First-principles data

With DFT (PBEsol), we obtain for an ordered InSb0.5As0.5(010) slab (space group Cm) (13.4 Å film) an average nearest-neighbor distance of 2.675 Å, a z_max − z_min of the slab's atomic positions of 12.04 Å and a shortest interatomic contact of 2.615 Å.